r2SCAN predicts that GeH₃N₂NaO₃Rb₄ in P1̄ has an electronic permittivity by r2SCAN of 2.71.